{"formula": "Sr2AlNbO6", "sg": "P4/mmm", "xc": "SCAN", "remark": "doubtful: it includes the strain energy of another functional's geometry", "E_form [eV atom⁻¹]": -3.25}
{"formula": "Ga2PAs", "sg": "P-4m2", "case": "-0.5% biaxial strain in the (100) plane", "xc": "MACE-MPA-0 (machine-learned potential)", "E(ε) − E(0) [meV/atom]": 0.507, "⟨σ∥⟩ (tension positive) [GPa]": -0.732}